Simulation summary

Pca2₁ Hf0.5Zr0.5O2 with Al on 3.12% and P on 3.12% of the cation sites, stress-free, one quasi-random Hf15Zr15AlPO64 cell | DFT (LDA) | mean static permittivity (at fixed strain): 23.2 | static permittivity along the long axis a (at fixed strain): 19.1 | static permittivity along b (at fixed strain): 25.0 | static permittivity along the polar axis c (at fixed strain): 25.6
Si(100)-(2×1), with one H on each dimer atom, after adding 2.5 HCl per nm², one impact of a neutral 25 eV Ar atom, incident along the normal, on a line that passes 0.89 Å from H 0.8 Å below the top and 0.40 Å from Si 2.1 Å below the top, slab at 0 K, at the moment of the greatest force on the projectile | r2SCAN molecular dynamics (remark: one trajectory, not a mean) | force on the projectile: 27.2 eV/Å | distance from the projectile to the nearest Si atom: 1.60 Å | depth of the projectile (below the host's highest atom, negative above it): 0.91 Å | kinetic energy of the projectile: 9.04 eV
gas-phase reaction Mo(cyclo[CH2CHCHCHCHCHCH])(CO)2 + Si(NH2)(OSiH3)3 → MoH(NHSi(OSiH3)3)(cyclo[CH2CHCHCHCHCHCH])(CO)2, second reactant: a molecular model of an amino group on oxide; surface modeled: silicon oxynitride | PBE0-D3(BJ)//ωB97X-D3(BJ) (remark: not checked against measurements; a species has a lower, rearranged form; the path may end in a higher isomer of the product) | reaction enthalpy at 298 K: -51.3 kJ/mol
monoclinic zirconium(IV) oxide, nearest-neighbor Cl_O–Sr_Zr pair, charge -2, spin 1/2, on the O site with 3 Zr at a mean 2.09 Å, about C1 symmetry, nucleus: Zr with 6 O at 2.03 to 2.30 Å and 1 Cl at 2.49 Å, with the most spin | DFT-HSE06 (remark: not checked against measurements) | quadrupole coupling eQVzz/h of ⁹¹Zr: 37.8 MHz | field-gradient asymmetry η: 0.81
an O vacancy with 2 Al in place of 2 Hf beside it near the interface of amorphous HfO2 on amorphous InGaZnO4, 5.7 Å into the amorphous HfO2 from interface 1 | DFT-HSE06 (remark: one site in one model; the defect moves or rebonds away from this site; involves a charge at which the stack's own anions bond to each other; this method missed its lab check) | transition level above valence band of amorphous InGaZnO4 (+3/0): 1.65 eV
m-ZrO2(-111) fluorinated to 18.0 F per nm², reaction Zr* + NMe3(g) → Zr(NMe3)* at a top Zr atom (originally bonded to 6 F; already out on the surface, 6.4 Å from its lattice site), in a rebuilt form of the surface, 1.33 nm² cell | RPBE//r2SCAN+rVV10 (remark: not checked against measurements; the surface has many rebuilt forms, and lower ones may exist; the surface is metastable, as it has a lower form) | reaction energy of the ligand's uptake: -0.27 eV
Ta5N6 [P63/mcm], V migration by the interstitial mechanism | optB86b-vdW on r2SCAN geometries (remark: not checked against measurements; a lower path may be missing; may be a little too low, as the path may rely on the cell's periodic images) | migration barrier (within the (001) plane): 3.89 eV | upper bound on the migration barrier (in all three dimensions): 6.52 eV | solution energy at the highest saddle (against bulk V): 4.84 eV
initially bare Si0.5Ge0.5(100)-p(2×2) with buckled dimers after adsorption of 6.5 O per nm², removal of one surface atom as GeO(g), 1.23 nm² cell | r2SCAN+rVV10 (remark: not checked against measurements; a rebuilt layer, which a real surface needn't reach; an upper bound; one random arrangement of the alloy) | removal energy (at the easiest site found, with any ligands taken from the surface): 3.93 eV
the aqueous cleavage of the Al-N bond of Al(OH)2(H2O)-NHAl(OH)2(H2O) (a cluster model of AlN) by water (helped by NH3), 3 further explicit waters, etchant at 1 mol/L, hydrolysis | ωB97M-V/C-PCM//B3LYP-D4 (remark: this method missed its lab check; the metal has fewer neighbors than in many solids, so may react far more easily than its film; the metal may hold too few waters; ωB97M-V's barriers on metals are below measured ones; forms with a further bridge, which can be much lower, were left out) | Gibbs energy barrier at 25 °C (largest rise from the reactants or any minimum reached first): 36.1 kJ/mol | log10 of the Eyring rate per bond in s⁻¹ (25 °C, 1 mol/L of etchant): 6.5
TaSi2 [P6222], dissolved Pd, rich limits set by the pure elements or spontaneous vacancies, ignoring other compounds | optB86b-vdW on r2SCAN geometries (remark: the same calculation in r2SCAN missed its lab check) | equilibrium activation energy of diffusion by Si vacancies, from its most stable site (Ta-rich): 2.02 eV | equilibrium activation energy of diffusion by Si vacancies, from its most stable site (Si-rich): 2.81 eV
gaseous AuBr2, name: gold dibromide | binary-encounter-Bethe (BEB) theory on Hartree-Fock orbitals with an ωB97M-V threshold (remark: not checked against measurements) | total electron-impact ionization cross section at 10 eV: 0.0107 Å² | total electron-impact ionization cross section at 12 eV: 0.366 Å²
aqueous [Mo(C2O4)(H2O)4]⁺, octahedral, quartet, ligand bound by 2 carboxyl O; ligand, in any protonation state: oxalate | B3LYP-D4/C-PCM with 12 explicit outer waters | mean bond length from Mo to the ligand's carboxyl O: 2.098 Å | mean bond length from Mo to water: 2.151 Å | number of hydrogen bonds donated to the outer waters: 8 | number of hydrogen bonds accepted from the outer waters: 5